r2SCAN predicts that DyBeSi [P63/mmc, #194] (remark: 4f moments left out) has a net magnetization of 0.00 μB/atom.